Calculated properties

r2SCAN predicts that HfZrTa2Ge2 (I4mm) (-1% uniaxial deformation along [110]) (remark: without LO-TO splitting) has a highest zone-center phonon of 248 cm⁻¹.

PBEsol predicts that yttrium orthoniobate (I4_1/amd) (+4.5% shear deformation between [100] and [001]) (remark: without LO-TO splitting) has a highest zone-center phonon of 898 cm⁻¹. As measured, unstrained YNbO4 (M fergusonite (monoclinic), C2/c) has a highest zone-centre phonon of 832 cm⁻¹ (Raman-active modes only, Raman spectroscopy).

PBEsol predicts that InSbTe2 (P4/mmm) (remark: without LO-TO splitting) has a highest zone-center phonon of 117 cm⁻¹.

r2SCAN+rVV10 predicts that Ti2SSe3 (P-3m1) (remark: without LO-TO splitting) has a highest zone-center phonon of 362 cm⁻¹.

PBEsol predicts that Ti2ZrNi4Sb4 (I-42m) (+3% shear strain between [100] and [001]) (remark: without LO-TO splitting) has a highest zone-center phonon of 280 cm⁻¹.

PET-OMAD-S (machine-learned potential) predicts that GaAl2As3 (C222_1) (remark: without LO-TO splitting) has a highest zone-center phonon of 369 cm⁻¹.

vdW-DF-C09 predicts that SrZn3O4 (Pm-3m) (remark: without LO-TO splitting) has a highest zone-center phonon of 609 cm⁻¹.

PBEsol predicts that CsBrF2 (P63/mmc) (remark: without LO-TO splitting) has a highest zone-center phonon of 502 cm⁻¹.

r2SCAN predicts that L12 ScRh3 (remark: without LO-TO splitting) has a highest zone-center phonon of 239 cm⁻¹.

r2SCAN predicts that CdTiTeO6 (P312) (constrained to the MgTiTeO6 lattice) (remark: without LO-TO splitting) has a highest zone-center phonon of 749 cm⁻¹.

PBEsol gives Hf2TiTe3H6 (Cm) (remark: without LO-TO splitting) a highest zone-center phonon of 1324 cm⁻¹.

MACE-MPA-0 (machine-learned potential) gives KLaSn2O6 (C2/m) (remark: without LO-TO splitting) a highest zone-center phonon of 685 cm⁻¹.